Calculated properties

r²SCAN+rVV10 run on C8H7Cl4N2O2 (P2_1/m, #11) finished: absorption cross section per particle volume (C_abs/V) for a small sphere immersed in water, 400 to 700 nm = 3.9 μm²/μm³, absorption cross section per particle volume (C_abs/V) for a small sphere immersed in water, 700 to 1350 nm = 0.61 μm²/μm³
r²SCAN+rVV10 run on NiBi3 (Pnma, #62) finished: absorption cross section per particle volume (C_abs/V) for a small sphere immersed in water, 400 to 700 nm = 11 μm²/μm³, absorption cross section per particle volume (C_abs/V) for a small sphere immersed in water, 700 to 1350 nm = 4.4 μm²/μm³